Calculated properties

Q: What does revTPSS give for Ge3Ni2Pt2Si (Pm, #6)?
A: The density of states N(E) averaged over approximately EF ± 0.2 eV is 0.335 states/eV per atom.

Q: What does GGA-PBEsol give for Co2Fe3 (I4/mmm, #139) (+2.25% (001) biaxial strain)?
A: The cell parameter a is 2.862 Å, the unit-cell edge length c is 13.71 Å, the ρ is 8.445 g/cm3, the average nearest-neighbor distance is 2.441 Å, the minimum first-shell coordination distance d_min of Co is 2.441 Å and the distance from Co to its farthest first-shell neighbor is 2.442 Å.

Q: What does LDA give for cobalt diiodide (P-3m1, #164)?
A: The density of states N(E) averaged over approximately EF ± 0.2 eV is 0.890 states/eV per atom, the Fermi-surface average of vF is 2.351 10⁵ m/s, the near-EF spin polarization is 86.73 % and the maximum local spin moment is 0.847 μ_B.

Task: estimate the PET-OMat-S+D3(BJ) (machine-learned potential) result for SnSi7C8 (R3m).
Answer: G_VRH 165.9 GPa, E_VRH 390.0 GPa, second-order elastic constant C11 434.2 GPa, second-order elastic constant C12 99.35 GPa, second-order elastic constant C13 55.18 GPa and second-order elastic constant C33 516.6 GPa

Task: estimate the GGA-PBE result for ordered In0.5Al0.5P (P3m1, #156).
Answer: cell volume per atom 23.5 A^3/atom

Task: estimate the GGA-PBEsol result for In7AlP3Sb5 (P3m1) (on the lattice of In7AlAs3Sb5).
Answer: calculated VBM–CBM gap 0.00 eV

Task: estimate the MACE-MPA-0 (machine-learned potential) result for B4Ga3InO12 (R32, #155).
Answer: second-order elastic constant C44 44.43 GPa, Poisson's ratio (Voigt–Reuss–Hill average) 0.316, polycrystalline longitudinal sound velocity 7.447 km/s, transverse elastic wave velocity in the polycrystal 3.866 km/s and Debye temperature (elastic) 602.9 K

Task: estimate the PET-OMAD-S (machine-learned potential) result for LiF (Fm-3m) (+1% biaxial strain in the (001) plane).
Answer: total energy per atom referenced to zero strain 0.710 meV per atom and avg. in-plane stress (+ = tension) 1.353 GPa

Q: What does CHGNet 0.3.0 (machine-learned potential) give for BaPbLaPO6 (F-43m) (+3% biaxial strain in the (001) plane)?
A: The cell volume per atom is 14.5 A^3/atom.

Task: estimate the GGA-PBEsol result for BaSrZr2O6 (P4/mmm) (+1.5% biaxial strain in the (001) plane).
Answer: cell volume per atom 14.7 A^3/atom

Task: estimate the MACE-MPA-0 (machine-learned potential) result for Pb2Sn4SSe5 (Cm).
Answer: G_VRH 19.46 GPa, E_VRH 50.90 GPa, Poisson's ratio (Voigt–Reuss–Hill average) 0.308, polycrystalline longitudinal sound velocity 3.288 km/s, transverse elastic wave velocity in the polycrystal 1.733 km/s and Debye temperature (elastic) 189.7 K

Q: What does SCAN give for Rh2SnV (I4/mmm, #139) (biaxially strained by +1% in the (001) plane, cell otherwise fixed)?
A: The total magnetic moment per atom is 0.46 μB per atom.